formula  space group  functional  bulk/shear modulus ratio  longitudinal speed of sound [km/s]  transverse sound velocity [km/s]  mean sound velocity vm [km/s]  Debye temperature TD [K]  κL,min [W/(m·K)]
In(TeO3)Br  #14  r2SCAN+rVV10  1.54  3.64  2.15  2.38  274  0.66